Calculated properties

Formula  Space group  System  Functional  Result
K2Na3OsO6  C2/m  -  r²SCAN  field gradient Vzz (Os) 15.3 ×10²¹ V/m²; field gradient's asymmetry (Os) 0.42
CrSeS  P-3m1  -  r2SCAN+SOC  orbital moments (spins along [0.50 1 0.08], Cr) 0.002 μB; orbital moments (spins along [0.50 1 0.08], Se) 0.004 μB; orbital moments (spins along [0.50 1 0.08], S) 0.002 μB; orbital moments (spins along a, Cr) 0.002 μB; orbital moments (spins along a, S) 0.001 μB
Ti2AuGa2  P4/mbm  -  r²SCAN  field gradient Vzz (Au) -1.67 ×10²¹ V/m²; field gradient's asymmetry (Au) 0.00
Cu3Ta7O19  P63/m  free holes  HSE06  highest power factor over relaxation time (300 K) 9.1 ×10¹⁰ W/(m K² s); highest power factor over relaxation time (600 K) 15 ×10¹⁰ W/(m K² s); highest power factor over relaxation time (900 K) 17 ×10¹⁰ W/(m K² s)